Calculated properties

| crystal | space group | case | functional | remark | result |
|---|---|---|---|---|---|
| Ga DB (N_3 back-bonds) with added O near the Al<sub>2</sub>O<sub>3</sub>/Al<sub>0.25</sub>Ga<sub>0.75</sub>N(0001) interface | - | 0.8 Å deep in Al<sub>0.25</sub>Ga<sub>0.75</sub>N, interface 1, Ga-face (0001) Al<sub>0.25</sub>Ga<sub>0.75</sub>N/Al<sub>2</sub>O<sub>3</sub> | DFT-r2SCAN | one site in one model; the site was built around H, so may be tight; a lower structure may be missing; the passivant also bonds to other atoms; not checked against measurements | ΔE<sub>rxn</sub> for passivation at E<sub>F</sub> = (E<sub>C</sub> + E<sub>V</sub>)/2 of Al<sub>0.25</sub>Ga<sub>0.75</sub>N (molecular O<sub>2</sub> reservoir, negative = exothermic) -1.68 eV; passivation reaction energy (negative if exothermic) from H2O, releasing H2 (Fermi level at mid-gap of Al0.25Ga0.75N) 0.81 eV |
| monoclinic hafnia | P2<sub>1</sub>/c, monoclinic | Ta-Zr pair (Ta<sub>Hf</sub>–Zr<sub>Hf</sub>), charge -1, spin 1, about C1 symmetry, nucleus: Hf with 7 O at 2.06 to 2.25 Å, 3.39 Å from the atom with the most spin | DFT-HSE06 | hardly checked against measurements for such a metal; the isotropic part lacks core polarization | isotropic hyperfine coupling constant of ¹⁷⁷Hf 8.22 MHz; dipolar ¹⁷⁷Hf hyperfine coupling constant T (A∥ = a<sub>iso</sub> + 2T) -0.20 MHz |
| α-cristobalite SiO<sub>2</sub>(101) slab bearing 4.9 single silanols (≡Si-OH) per square nanometer of surface | - | band of the O-H stretch of weakly hydrogen-bonded OH bonded to Hf and Si (one mode per cell) at the reacting site after the step O-HfBr3* + NH3 → O-HfBr2(NH2)* + HBr (earlier: HfBr4 binds at O-H and loses Br as HBr), 1.6 nm² supercell | HSE06-D3(BJ) | the product may have lower forms | average length of the bonds undergoing the stretching vibration 0.967 angstrom |
| tantalum nitride | P-6m2, hexagonal | vacancy-mediated migration of Bi, Ta-site substitutional–vacancy pair, vacancy also on the Ta site | PBEsol on r2SCAN geometries | not checked against measurements; a structure wasn't relaxed in its final electronic state | solute–vacancy binding energy (positive = attractive) 0.87 eV |
| bare Al(111) | - | surface Al atom (bonded to 8 Al, and to C of the adsorbate; 0.2 Å above the adsorbate-free surface's top heavy atom) beside intact adsorbed HCOOH, coverage 0.91 per nm² | r2SCAN on r2SCAN+rVV10 geometries | - | atoms-in-molecules (AIM) charge on Al in the ground state 0.69 e; Q<sub>Bader</sub> of Al (final state, incl. core-hole charge) -0.67 e |
| HF-facilitated water attack on cluster-modeled SiO<sub>2</sub> (Si(OSiH<sub>3</sub>)<sub>3</sub>-OH) with Si-O bond rupture in an aqueous medium | - | associative pathway, 3 additional explicit waters, etchant concentration 1 mol/L | B3LYP-D4/C-PCM | this method missed its lab check | ΔG at 25 °C from the lower to the upper of the two points defining the ωB97M-V barrier 91.4 kJ mol⁻¹ |
| Ge on Ga's site with added H near the interface of SiO2 on the polar faces of GaN | - | 3.2 Å into the GaN from interface 1, the Ga face, (0001), of GaN against SiO2 | DFT-HSE06 | one site in one model; not checked against measurements | binding energy of H relative to a free H atom (positive if bound), charge state +1 before and after binding 0.73 eV; binding energy of H relative to a free H atom (positive if bound), charge state 0 before and after binding 0.42 eV; binding energy relative to an isolated H atom (positive if bound) with the Fermi level at the valence band maximum of GaN 3.17 eV; H removal energy referenced to the free atom at E<sub>F</sub> = (E<sub>c</sub> + E<sub>v</sub>)/2 of GaN (positive if bound) 1.56 eV; binding energy with respect to free atomic hydrogen for a Fermi level at the GaN conduction-band edge (positive means favourable) 0.46 eV |
| indium phosphide | - | P-H pair (P<sub>In</sub>–H<sub>i</sub>), net charge +1 e | DFT-r2SCAN | such values missed their lab check, which had only other elements; one k-point can split like atoms by about 0.3 eV | initial-state In 3d core-level binding-energy shift relative to the perfect crystal, averaged over 3 atoms 5.2 Å from the defect center 0.15 eV |